DFT (r2SCAN) gives a (10-13)-oriented surface of NaGeAs (P63mc) (remark: may be polar) a surface energy γ of 0.7 J/m2.
RPBE gives a (111)-oriented surface of In2SbSe (P4/mmm) a surface energy γ of 0.2 J/m2.
DFT (r2SCAN) gives the (101) surface of Sr3In2O6 (I4/mmm) a surface energy γ of 0.8 J/m2.
DFT (r2SCAN) predicts that a (02-21)-oriented surface of Hf2V3Co (R-3m) (spin-paired calculation) has a surface energy γ of 2.6 J/m2.
DFT (r2SCAN) predicts that a (111)-oriented surface of ordered Sn0.25Ge0.75 (P-4m2) has a surface energy γ of 0.9 J/m2.
DFT (r2SCAN) predicts that a (110)-oriented surface of YCu4Al (Cmmm) has a surface energy γ of 1.6 J/m2.
DFT (r2SCAN) predicts that the (011) surface of VMo12Si23 (P1) has a surface energy γ of 2.0 J/m2.
DFT (r2SCAN) gives a (001)-oriented surface of Y2Si (Cmcm) a surface energy γ of 1.2 J/m2.